DFT results

| Compound | Space group | System | Functional | Direction-averaged hole mass from HSE06 [m₀] |
|---|---|---|---|---|
| beta-In2Se3 | R-3m | carriers: both | HSE06 with spin-orbit coupling where it matters, averaged at 300 K, over all directions | 0.58 |
| Na2Li2Ca8BiSb3O4 | Pmmm | carriers: both | HSE06 with spin-orbit coupling where it matters, averaged at 300 K, over all directions | 0.18 |
| LiGaN | P-3m1 | - | HSE06 with spin-orbit coupling where it matters, averaged at 300 K, over all directions | 0.58 |
| Be3P2 | I-42d | - | HSE06 with spin-orbit coupling where it matters, averaged at 300 K, over all directions | 0.36 |
| Y3InN4 | I4/mmm | - | HSE06 with spin-orbit coupling where it matters, averaged at 300 K, over all directions | 0.50 |
| Ca2BeH2F4 | I-42m | - | HSE06 with spin-orbit coupling where it matters, averaged at 300 K, over all directions | 1.93 |
| LiRhO2 | I41/amd | carriers: holes | HSE06 with spin-orbit coupling where it matters, averaged at 300 K, over all directions | 2.08 |
| BaMgCdAs2 | Cmme | carriers: both | HSE06 with spin-orbit coupling where it matters, averaged at 300 K, over all directions | 0.27 |
| LiGa3Sb2S2 | P-4m2 | carriers: holes | HSE06 with spin-orbit coupling where it matters, averaged at 300 K, over all directions | 0.28 |
| CsK2P | P-3m1 | - | HSE06 with spin-orbit coupling where it matters, averaged at 300 K | 4.11 |
| IrSCl | P63mc | - | HSE06 with spin-orbit coupling where it matters, averaged at 300 K, over all directions | 1.44 |
| SrCaZnP2 | Cmc21 | - | HSE06 with spin-orbit coupling where it matters, averaged at 300 K | 0.42 |